Crystal  Symmetry  System  Method  Remark  Surface energy per unit area [J/m^2]
tetragonal Pd4Te(001) surface  P-42_1c  8.6 Å thick layer  HSE06  doubtful: it includes the strain energy of another functional's geometry  1.20
hexagonal Zr3Co2PdAl3(10-10) surface  P-62m  18.0 Å thick layer  LDA  doubtful: it includes the strain energy of another functional's geometry  2.37
orthorhombic BaPdCl4(010) surface  Pbcn  12.4 Å thick layer  PBEsol  -  0.22
tetragonal Sc4Zn(101) surface  I4/mmm  9.6 Å thick layer  PBEsol  -  1.50
trigonal CaGeSeO6(11-20) surface  P312  4.9 Å thick layer  r2SCAN  -  0.87
TaNbCo2  P21/m  (010) surface, 5.9 Å film  r2SCAN  -  2.80
hexagonal WRu5(10-10) surface  P-62m  16.3 Å thick layer  HSE06  doubtful: it includes the strain energy of another functional's geometry  3.58
monoclinic ScBi2S4Cl(010) surface  C2/m  3.9 Å thick layer  PBEsol  -  0.35
tetragonal Ag3Cu(101) surface  P4/nmm  8.4 Å thick layer  SevenNet-0 (machine-learned potential)  -  0.96
orthorhombic Yb3Co(100) surface  Pnma  10.7 Å thick layer  r2SCAN  doubtful  1.06
orthorhombic BaMgSnAs2(100) surface  Cmc2_1  9.1 Å thick layer  HSE06  doubtful: it includes the strain energy of another functional's geometry  0.56
trigonal CsMnBiCl6(11-20) surface  P312  13.7 Å thick layer  r2SCAN+rVV10  doubtful: it includes the strain energy of another functional's geometry  0.23
orthorhombic Cd5S3Se2(100) surface  Immm  3.9 Å thick layer  r2SCAN  -  0.43
InSn  P-6m2  (11-20) surface, 14.6 Å film  HSE06  doubtful: it includes the strain energy of another functional's geometry  0.38
tetragonal SrMg2Ir2(100) surface  I4/mmm  10.9 Å thick layer  N12  -  1.31
Zr3Te  P4/mmm  (110) surface, 7.8 Å film  r2SCAN  -  1.33